Simulation summary

Task: estimate the r2SCAN+rVV10 result for AlAsGa₂Te₃ [Cm, monoclinic].
Answer: rms displacement along one axis at 298 K (Ga) 0.109 Å, rms displacement along one axis at 298 K (Al) 0.105 Å, rms displacement along one axis at 298 K (As) 0.097 Å and rms displacement along one axis at 298 K (Te) 0.111 Å